Within LAK on r2SCAN geometries, an O atom (bonded to 3 In; 3.71 Å from the defect) at an O vacancy (charge +2; the missing O was bonded to 2 In and 1 Zn; nearest metals Zn at 2.8 Å, In at 2.9 Å, Zn at 3.2 Å, In at 3.3 Å and Ga at 3.6 Å) in low-density a-InGaZnO4 (ρ = 5.53 g/cm³) (remark: such values missed their lab check; a learned potential made the glass) is found to have a ¹⁷O C_Q of 4.02 MHz.

An O atom (bonded to 1 In, 1 Ga and 1 Zn at 1.83 to 2.14 Å) in a-In–Ga–Zn–O with cation ratio In:Ga:Zn = 1:2:1 (defect-free, quenched sample 3) was studied in LAK on r2SCAN geometries (remark: such values missed their lab check; a learned potential made the glass), where its ¹⁷O C_Q equals 4.45 MHz.